formula  theory  remark  Allen-Feldman thermal conductivity at 600 K [W m⁻¹ K⁻¹]
amorphous Zn43In33Ga24 oxide  r2SCAN+rVV10  a learned potential made the glass; this method failed its lab check; its conductivities tend to be low  0.871